Calculated properties

formula & symmetry & case & theory & remark & result \\
\hline
rhombohedral lanthanum bismuth aluminum oxide (LaBiAl$_{2}$O$_{6}$) & #146 & - & r2SCAN+D4 & doubtful & electron effective mass m* 0.41 mₑ \\
cubic MgCu$_{4}$Tl intermetallic & #216 & - & PET-OMat-S (machine-learned potential) & - & lowest Γ-point phonon frequency excluding acoustic modes (imaginary reported as negative) 68.47 cm⁻¹ \\
trigonal BaRhSiO$_{6}$ & #149 & - & HSE06 hybrid DFT & - & atomic volume 13.6 Å³ per atom \\
rhombohedral Al$_{4}$BP$_{5}$ & #160 & - & TASK & - & calculated band-gap energy 1.73 eV \\
CaAu2Si & R-3m & - & HSE06 hybrid DFT & - & E$_{form}$ -0.39 eV per atom \\
orthorhombic ordered ZnSe$_{0.5}$Te$_{0.5}$ & #59 & - & vdW-DF3-opt1 & doubtful: it includes the strain energy of another functional's geometry & E$_{form}$ -0.27 eV per atom \\
hexagonal Au$_{3}$Al intermetallic & #187 & - & HSE06 hybrid DFT & - & atomic volume 17.1 Å³ per atom \\
orthorhombic scandium indium nitride (Sc$_{2}$InN$_{3}$) & #71 & (010)-plane biaxial strain: +1.6%, cell clamped out of plane & TASK & - & calculated minimum direct band gap 2.450 eV \\